| compound | space group | case | theory | result |
|---|---|---|---|---|
| AuCu4Pd | F-43m | - | TM | average DOS within approximately ±0.2 eV of the Fermi level 0.438 states/eV per atom |
| Ga3NSb2 | I-4m2 | - | HSE | average DOS within approximately ±0.2 eV of the Fermi level 0.136 states/eV per atom |
| Ga2SbSe4 | I4/m | - | r²SCAN | average DOS within approximately ±0.2 eV of the Fermi level 0.640 states/eV per atom |
| Ta2Si | P-3m1 | - | HSE | average DOS within approximately ±0.2 eV of the Fermi level 0.275 states/eV per atom; average vF 5.297 10⁵ m/s |
| VMoSi3Ge | Cm | +4.5% biaxial strain in the (100) plane | optB88-vdW | average DOS within approximately ±0.2 eV of the Fermi level 0.396 states/eV per atom |
| La6LuScO2 | Fm-3m | -0.5% biaxial strain in the (001) plane | HISS+SOC | average DOS within approximately ±0.2 eV of the Fermi level 0.650 states/eV per atom; elastic strain energy 0.430 meV per atom; average of the two in-plane principal stresses (tension taken as positive) -0.483 GPa |
| MgRuGa | Pmmm | +2.4% biaxial strain in the (100) plane | r²SCAN | average DOS within approximately ±0.2 eV of the Fermi level 0.665 states/eV per atom; average vF 4.260 10⁵ m/s; elastic strain energy 8.750 meV per atom; average of the two in-plane principal stresses (tension taken as positive) 2.765 GPa |
| Pt3Zn2Sb | P-3m1 | on the lattice of Rh3Zn2Sb | LDA | average DOS within approximately ±0.2 eV of the Fermi level 0.340 states/eV per atom |
| CaIn4Bi2 | C2/m | - | HSEsol+SOC | average DOS within approximately ±0.2 eV of the Fermi level 0.439 states/eV per atom |
| VIr2Zn | P4/mmm | at 4 GPa | HSE | average DOS within approximately ±0.2 eV of the Fermi level 0.489 states/eV per atom; average vF 6.126 10⁵ m/s |
| Cu2HfP2 | P-3m1 | at 4 GPa | r²SCAN-L | average DOS within approximately ±0.2 eV of the Fermi level 0.107 states/eV per atom |
| MnNi5P | P4/mmm | - | HSE | average DOS within approximately ±0.2 eV of the Fermi level 0.247 states/eV per atom; near-EF spin polarization -6.67 %; maximum local spin moment 4.138 μ_B |
| AlTe | Fm-3m | on the lattice of GaTe | r²SCAN | average DOS within approximately ±0.2 eV of the Fermi level 0.439 states/eV per atom; average vF 9.834 10⁵ m/s |
| CdSnS2 | P4/mmm | - | SCAN | average DOS within approximately ±0.2 eV of the Fermi level 0.149 states/eV per atom |
| CdGa4Bi4O | R3m | - | r²SCAN | average DOS within approximately ±0.2 eV of the Fermi level 0.086 states/eV per atom |
| HgSbP | Cm | -1.6% uniaxial strain along [010] | rVV10 | average DOS within approximately ±0.2 eV of the Fermi level 0.115 states/eV per atom; elastic strain energy 0.942 meV per atom; uniaxial stress σ (positive in tension) -0.749 GPa |
| ω-Zr | P6/mmm | - | GGA-PBEsol | average DOS within approximately ±0.2 eV of the Fermi level 0.990 states/eV per atom; average vF 3.323 10⁵ m/s |
| Mg2NiPd | Fm-3m | - | r²SCAN | average DOS within approximately ±0.2 eV of the Fermi level 0.506 states/eV per atom; average vF 5.823 10⁵ m/s; Drude plasma energy ħω_p averaged over directions 6.530 eV; ρ0λ averaged over transport directions 8.237 10⁻¹⁶ Ω m² |
| CoNi3Ag2 | P2/m | on the lattice of CoNi3Cu2 | LDA | average DOS within approximately ±0.2 eV of the Fermi level 1.024 states/eV per atom; near-EF spin polarization -67.67 %; maximum local spin moment 1.618 μ_B |
| VAu4 | I4/mmm | -1.5% biaxial strain in the (001) plane | HSE03 | average DOS within approximately ±0.2 eV of the Fermi level 0.488 states/eV per atom; elastic strain energy 2.874 meV per atom; average of the two in-plane principal stresses (tension taken as positive) -1.949 GPa |
| ZrPt5As | P4/mmm | - | GGA-PBEsol | average DOS within approximately ±0.2 eV of the Fermi level 0.389 states/eV per atom; Hill-averaged shear modulus GH 54.62 GPa; modulus of elasticity (Hill average) 151.0 GPa; c11 281.4 GPa; c12 200.6 GPa; c13 174.5 GPa |
| NbIrP | P-62m | - | LDA | average DOS within approximately ±0.2 eV of the Fermi level 0.689 states/eV per atom |
| Zn2GaAl2 | I4/mmm | - | r²SCAN+SOC | average DOS within approximately ±0.2 eV of the Fermi level 0.285 states/eV per atom |
| PdAl2 | Fm-3m | - | rSCAN | average DOS within approximately ±0.2 eV of the Fermi level 0.368 states/eV per atom; average vF 11.07 10⁵ m/s |